First-principles data

formula & space group & method & E$_{form}$ [eV atom⁻¹] \\
\hline
monoclinic Mg$_5$SeS$_3$Te & Cm & PBEsol & -1.26 \\